DFT results

Task: estimate the rev-vdW-DF2 result for CH2CH2CO adsorbed on Ir(100) (remark: this method missed its lab check).
Answer: reaction energy to form it from the gases CH4, H2O and H2 2.08 eV